| Crystal | System | Functional | Remark | Result |
|---|---|---|---|---|
| free-standing (101) slab of polar orthorhombic (Pca21) ZrO₂ with 8 cation layers | polar axis c, with 1 NH3 taken up on each face per 37 Å² cell | r2SCAN+rVV10 | the same calculation in HSE06 missed its lab check; it may have no barrier to the lower form; sensitive to the arrangement of H; only metastable; the k-mesh can miss a band edge | bulk-referenced ionization potential of the positively polarized surface 6.11 eV; ionisation potential from the bulk valence band maximum at the negatively polarised face 7.38 eV |
| a free-standing (001) film of 6 cation layers cut from non-polar orthorhombic (Pbcn) HfO2 | indexed on a 4.9 × 5.7 × 5.2 Å cell, bare | one-shot HSE06 on r2SCAN+rVV10 orbitals and geometries | this method missed its lab check; the k-mesh can miss a band edge | IP (bulk VBM, average of both sides) 8.43 eV |
| free-standing (101) slab of tetragonal (P42/nmc) Hf₀.₅Zr₀.₅O₂ with 3 cation layers | indexed on a 3.6 × 3.6 × 5.2 Å cell, Hf and Zr in alternate planes, bare | r2SCAN+rVV10 | the same calculation in HSE06 missed its lab check; it may have no barrier to the lower form; only metastable; the k-mesh can miss a band edge | ionisation energy I from bulk E_v at the face with higher E_vac 7.68 eV; ionisation energy from the bulk band edge (face with the lower vacuum level) 7.64 eV |